| Formula | Symmetry | Case | measured | Method | Remark | Result |
|---|---|---|---|---|---|---|
| NbS2 | P-6m2 | As substituting for S (site 3 of 4), 1 in 24 | - | DFT-LDA | - | DOS within ~0.4 eV of EF 0.714 states/eV per atom |
| Ag2 Ir2 Ni5 Pt7 | I-42m, #121 | - | - | PET-OMat-S (machine-learned potential) | - | VRH shear modulus G 66.86 GPa; Young's modulus E in the Hill approximation 180.4 GPa; ω_max(Γ) of the simulation cell 212.1 cm^-1; ΔH_mix relative to IrNi6Ag (P4/mmm) and IrPt6Ag (P4/mmm) -23.67 meV/atom; Voigt-Reuss-Hill Poisson ratio ν_VRH 0.349; longitudinal sound velocity vl (polycrystalline) 4.197 km/s |
| Cu21SiGe2 | Immm | - | - | GGA-PBEsol | - | atomic volume 12 Å^3/atom |
| Hf2Mo3Si | P63/mmc | - | - | r2SCAN+D3(BJ) | - | DOS within ~0.4 eV of EF 0.667 states/eV per atom |
| Ba1 F1 Sb1 Se2 | P2_1/c, #14 | ultrathin sheet, 2L | - | HSE12+SOC | - | ionization potential 6.1 eV |
| K1 Sb1 Zn1 | P6_3/mmc, #194 | - | - | HSE | - | theoretical energy band gap 1.2 eV |
| Cl3 Rb1 Sr1 | Pnma, #62 | (001) face, 7.6 Å slab | - | HISS | - | ionization potential 8.1 eV |
| Ag3 Y4 Zn1 | P4/mmm, #123 | (110) face, 7.5 Å slab | - | GGA-PBEsol | doubtful | DOS within ~0.2 eV of EF 0.974 states/eV per atom |
| S2 Te2 Y3 | P-1, #2 | - | - | SOGGA | - | DOS within ~0.4 eV of EF 0.266 states/eV per atom |
| YSeF | P21/m | I substituting for Se (site 4 of 4), 1 in 16 | - | r²SCAN | - | substitution energy 2.0 eV |
| anti-CdI2-type Ta2C | - | Na at the Ta position, on 1 of 18 sublattice sites | - | r²SCAN | - | substitution energy 4.5 eV |
| S1 Se2 Te3 Zn6 | Cm, #8 | As at the Se position (site 2 of 2), on 1 of 4 sublattice sites | - | SG4 | - | theoretical maximum gap around the Fermi energy 0.532 eV; theoretical occupied-unoccupied gap 0.000 eV |
| Cr8 Mo1 | I4/mmm, #139 | (101) face, 10.8 Å slab | - | v2-sregTM | - | WF 4.1 eV |
| Ga1 Si2 Ti2 | C2/m, #12 | - | - | GGA-PBEsol | - | atomic volume 15 Å^3/atom |
| CaAl2Si2-type BaMg2As2 | P-3m1 | (11-20) surface, 8.9 Å film | - | HSE | - | theoretical energy band gap 1.9 eV |
| Mg3La4Y | P4/mmm | - | - | HSE | - | theoretical energy band gap 0.0 eV |
| F6 K1 Li1 Rh1 | P312, #149 | - | - | GGA-PBEsol | - | magnetic moment 0.1 μB per atom |
| fluorite-type AuIn2 | - | (311) face, 11.8 Å slab | - | GGA-PBEsol | - | WF 4.4 eV |
| Pt1 Y5 Zn4 | P4/mmm, #123 | (110) face, 5.0 Å slab | - | DFT-LDA | - | WF 2.7 eV |
| BaVSn2F8 | P-1 | - | - | HISS | - | maximum local spin moment 2.450 μ_B |
| Ca4 N1 Sn2 | - | (001)-oriented film, approximately 7 Å thick, indexed in the unit cell of the ordered structure | - | GGA-PBEsol | - | theoretical energy band gap 0.0 eV |
| La2PdNiCu | P21/m | (010) surface, 6.2 Å film | - | HSE | doubtful: it includes the strain energy of another functional's geometry | E_surf 1.0 J m⁻² |
| Sc6IrCo5 | Cmmm | (010) surface, 13.1 Å film | - | r2SCAN+rVV10 | - | magnetic moment 0.2 μB per atom |
| Fe1 Ni7 Pd2 | P2/m, #10 | - | - | r²SCAN | - | lattice constant a 6.217 angstrom; b lattice parameter 2.588 angstrom; cell parameter along the c axis 7.496 angstrom |
| Nb3 Ni1 | Pm-3n, #223 | neutral Nb-site vacancy, nickel-rich, 32 atoms/cell | - | HSE | doubtful: it includes the strain energy of another functional's geometry | formation enthalpy 2.5 eV |
| ordered CdS0.125Te0.875 | Amm2, #38 | neutral S-on-Te antisite (site 2 of 4), pure-element reservoirs, 32-atom supercell | - | r²SCAN | - | formation enthalpy -0.1 eV |
| Bi1 Ta1 Ti2 | P4/mmm, #123 | (110) face, 12.3 Å slab | - | HSE | doubtful: it includes the strain energy of another functional's geometry | E_surf 1.3 J m⁻² |
| Mg1 O6 V2 Zr1 | R3, #146 | neutral O-site vacancy (site 2 of 2), pure-element reservoirs, 40-atom supercell | - | r²SCAN | - | formation enthalpy 6.0 eV |
| W | Pm-3n, #223 | - | - | mBEEF | - | DOS within ~0.4 eV of EF 0.418 states/eV per atom |
| InSn | Pmmn | (001) surface, 6.7 Å film | bulk InSn (phase not stated): band gap = 0 eV (a metal, no gap) | HISS | - | theoretical energy band gap 0.0 eV |
| MgYAl | P-62m | - | - | r²SCAN | - | lattice constant a 7.359 angstrom; cell parameter along the c axis 4.553 angstrom; mass per unit volume 3.271 g/cm³; average nearest-neighbor distance ⟨dNN⟩ 2.957 angstrom; smallest interatomic separation 2.854 angstrom |
| MgSc2N | P63/mmc | (10-10) surface, 8.3 Å film | - | GGA-PBEsol | - | DOS within ~0.2 eV of EF 0.945 states/eV per atom |